Calculations on Fe5HfS6 (space group P-31m) with r2SCAN meta-GGA (remark: not the ground state) yield a formation energy of -0.54 eV/atom.
With PET-OMAD-S (machine-learned potential), we obtain for InB3Sb2As2 (space group Cm) a formation energy of 0.35 eV/atom.
With SG4, we obtain for AgPtTi (space group P4/nmm) a formation energy of -0.53 eV/atom.
With DFT (PBEsol), we obtain for Bi2ClInSe3Te (space group Cm) a formation energy of -0.48 eV/atom.
Calculations on Ti2Pt2NiCuAl2 (space group P-4m2) with HSE06 hybrid DFT yield a formation energy of -0.86 eV/atom.
Calculations on In2OTi6 (space group P-3m1) with MACE-MPA-0 (machine-learned potential) yield a formation energy of -0.77 eV/atom.
Calculations on InSiTe3 (space group P-31m) with DFT-LDA (remark: doubtful: it includes the strain energy of another functional's geometry) yield a formation energy of -0.17 eV/atom.
Calculations on Sr4Ga2Al (space group R-3m) with HSE06 hybrid DFT yield a formation energy of -0.20 eV/atom.
With PET-OMAD-S (machine-learned potential), we obtain for TiRuAl6 (space group P4/mmm) a formation energy of -0.33 eV/atom.
Calculations on HfO5Sc2 (space group Cmcm) with r2SCAN meta-GGA yield a formation energy of -3.83 eV/atom.
Calculations on AsCa2Ge4P3 (space group Pm) with SCAN+rVV10 (remark: doubtful: it includes the strain energy of another functional's geometry) yield a formation energy of -0.46 eV/atom.
With SCAN+rVV10, we obtain for O3SiZn ilmenite a formation energy of -2.47 eV/atom. In the lab, O3SiZn (orthorhombic, Pbca) shows a formation enthalpy of -1232 kJ/mol.